Computed values

With r2SCAN+U, we obtain for Ba2Co2O5 (Cc) a calculated minimum direct band gap of 2.06 eV.
Calculations on Tl2AgScF6 (P-4m2) with HSE yield a calculated minimum direct band gap of 3.79 eV.